DFT results

AlAs, carriers: electrons; PBEsol, with HSE06's band energies; valley factor (electrons) 3.5